{"compound": "cubic OsSi", "space_group": "No. 221", "system": "free-standing 1.46 nm thick (110) film, conduction along [001] at 300 K, 7 atomic planes thick", "method": "r2SCAN", "remark": "not checked against measurements", "ballistic Landauer conductance per unit width at μ − E_F = -0.2 eV [G₀/nm]": 12.8, "ballistic Landauer conductance per unit width at μ − E_F = -0.1 eV [G₀/nm]": 12.5, "ballistic Landauer conductance per unit width at μ − E_F = +0.1 eV [G₀/nm]": 10.1, "ballistic Landauer conductance per unit width at μ − E_F = +0.2 eV [G₀/nm]": 10.0}
{"compound": "trigonal Pt₂Al₃", "space_group": "No. 164", "system": "free-standing 0.8 nm thick (10-10) film, thickness 7 atomic layers, two Al-terminated surfaces, T = 300 K, I ∥ [12̄10]", "method": "PBEsol + non-self-consistent spin-orbit coupling on rescaled r2SCAN geometries", "remark": "not checked against measurements", "ballistic conductance per unit width [G₀/nm]": 2.64, "G_ballistic/A [×10¹⁵ S/m²]": 0.256, "area-normalized ballistic conductance relative to bulk": 0.535, "σ/σ_bulk in the constant relaxation time approximation with τ = τ_bulk": 0.412}
{"compound": "orthorhombic Ni₂Si", "space_group": "No. 62", "system": "free-standing 0.74 nm thick (100) film, atomic layers: 18, termination: Ni on both faces, as-cut spacing to next Ni layer: 0.63 Å, temperature: 300 K, transport direction: [001]", "method": "PBEsol on rescaled r2SCAN geometries", "remark": "not checked against measurements", "ballistic conductance per unit width [G₀/nm]": 5.29, "G_ballistic/A [×10¹⁵ S/m²]": 0.555, "area-normalized ballistic conductance relative to bulk": 0.906, "σ/σ_bulk in the constant relaxation time approximation with τ = τ_bulk": 0.599}
{"compound": "tetragonal TaAs", "space_group": "No. 109", "system": "free-standing 0.59 nm thick (001) film, 4-atomic-layer asymmetric slab, ordered F adsorption on the Ta-terminated top side at 8.4 × 10¹⁴ atoms/cm², 300 K, conduction along the low-conductance in-plane <100> axis", "method": "RPBE on rescaled r2SCAN geometries", "remark": "not checked against measurements", "ballistic Landauer conductance per unit width at μ − E_F = -0.2 eV [G₀/nm]": 3.51, "ballistic Landauer conductance per unit width at μ − E_F = -0.1 eV [G₀/nm]": 3.44, "ballistic Landauer conductance per unit width at μ − E_F = +0.1 eV [G₀/nm]": 3.47, "ballistic Landauer conductance per unit width at μ − E_F = +0.2 eV [G₀/nm]": 2.74}
{"compound": "cubic Co", "space_group": "No. 225", "system": "free-standing 4 nm thick (111) film, conduction along [12̄1] at 300 K, 20 atomic planes thick", "method": "PBEsol", "remark": "not checked against measurements; a lower magnetic state may have been missed", "ballistic Landauer conductance per unit width at μ − E_F = -0.2 eV [G₀/nm]": 61.0, "ballistic Landauer conductance per unit width at μ − E_F = -0.1 eV [G₀/nm]": 63.2, "ballistic Landauer conductance per unit width at μ − E_F = +0.1 eV [G₀/nm]": 70.4, "ballistic Landauer conductance per unit width at μ − E_F = +0.2 eV [G₀/nm]": 72.3}
{"compound": "Ta2N", "space_group": "P-3m1", "system": "free-standing 1.78 nm thick (10-10) film, 20 atomic layers, both faces Ta-terminated and cut 0.89 Å above the next Ta layer, 300 K, current along [1-210]", "method": "PBEsol + non-self-consistent spin-orbit coupling on rescaled r2SCAN geometries", "remark": "not checked against measurements; functionals differ widely on its moments", "ballistic conductance per unit width [G₀/nm]": 11.4, "G_ballistic/A [×10¹⁵ S/m²]": 0.500, "area-normalized ballistic conductance relative to bulk": 0.764, "σ/σ_bulk in the constant relaxation time approximation with τ = τ_bulk": 0.392}
{"compound": "TaN", "space_group": "Fm-3m", "system": "free-standing 0.38 nm thick (111) film, 3 atomic layers, both faces Ta-terminated, 300 K, current along [10-1]", "method": "RPBE on rescaled r2SCAN geometries", "remark": "not checked against measurements", "ballistic Landauer conductance per unit width at μ − E_F = -0.2 eV [G₀/nm]": 4.85, "ballistic Landauer conductance per unit width at μ − E_F = -0.1 eV [G₀/nm]": 5.11, "ballistic Landauer conductance per unit width at μ − E_F = +0.1 eV [G₀/nm]": 5.62, "ballistic Landauer conductance per unit width at μ − E_F = +0.2 eV [G₀/nm]": 5.85}
{"compound": "tetragonal WSi₂", "space_group": "No. 139", "system": "free-standing 1.14 nm thick (110) film, thickness: 5 atomic layers, top-side adsorbate: ordered N at 5.6 atoms/nm², temperature: 300 K, transport direction: [11̄1̄]", "method": "PBEsol on rescaled r2SCAN geometries", "remark": "not checked against measurements", "ballistic Landauer conductance per unit width at μ − E_F = -0.2 eV [G₀/nm]": 7.51, "ballistic Landauer conductance per unit width at μ − E_F = -0.1 eV [G₀/nm]": 6.85, "ballistic Landauer conductance per unit width at μ − E_F = +0.1 eV [G₀/nm]": 6.27, "ballistic Landauer conductance per unit width at μ − E_F = +0.2 eV [G₀/nm]": 5.32}